First-principles data

PBEsol run on MoSi2Ti3 in Fmm2, orthorhombic, under uniaxial strain of +2% in the [010] direction finished: density of states within about 0.2 eV of the Fermi energy = 0.786 states/eV per atom, E_strain = 5.310 meV/atom, uniaxial stress (tension positive) = 5.552 GPa
MS-PBEl run on Zr3V3SiAs2 in P-62m finished: magnetic moment per atom = 0.48 μB per atom